compound & theory & remark & electronic reaction energy [eV] & reaction free energy with each gas at 1 bar (200 °C) [eV] & reaction free energy with each gas at 1 bar (300 °C) [eV] & reaction free energy with each gas at 1 bar (400 °C) [eV] \\
\hline
reaction MoH2Cp2(g) + 4 SiHCl3(g) → MoSi2(s) + 2 SiCl4(g) + 5 C2H2(g) + H2(g) + 4 HCl(g) & r2SCAN+rVV10//rev-vdW-DF2 & this method missed its lab check, putting depositions too far uphill & 13.03 & 7.56 & 6.54 & 5.51 \\